DFT results

Al(CH3CH(CH2)CH3)2(dmap) adsorbed on Al/Cu-terminated η2-CuAl(001) (axes b < c < a) (dmap: 1-dimethylamino-2-propoxide) was studied in rev-vdW-DF2, where its shortest bond from adsorbate Al to surface Cu equals 2.46 Å, its shortest bond from adsorbate Al to surface Al equals 2.92 Å, its shortest bond from adsorbate O to surface Al equals 1.89 Å, its shortest bond from adsorbate N to surface Al equals 2.19 Å, its longest Al-C bond length within the adsorbate equals 2.05 Å and its longest C-C bond length within the adsorbate equals 1.54 Å.